Calculated properties

At the DFT-r2SCAN level, a neutral Sc vacancy defect in Sc4Ir7Si6 (#229) (34-atom supercell, referenced to the pure elements) shows a defect formation energy of 4.6 eV. According to DFT (LDA), a neutral Se vacancy defect in Sb2SSeTe (#160) (35-atom supercell, referenced to the pure elements) has a defect formation energy of 1.7 eV. According to AM05, neutral O at an interstitial site in Hf2ZrCN2 (#164) (24-atom supercell, referenced to the pure elements) (remark: doubtful: it includes the strain energy of another functional's geometry) has a defect formation energy of -0.4 eV. At the DFT-PBE level, a neutral Sr vacancy defect (9-fold site) in SrTiO3 (strontium titanate) (#194) (30-atom supercell, referenced to the pure elements) (remark: doubtful: it includes the strain energy of another functional's geometry) shows a defect formation energy of 8.5 eV.